{"formula": "ZnGa2S4(101) surface", "sg": "No. 121", "case": "18.6 Å thick film", "xc": "PBE+U", "remark": "doubtful: it includes the strain energy of another functional's geometry", "surface energy [J/m²]": 0.51}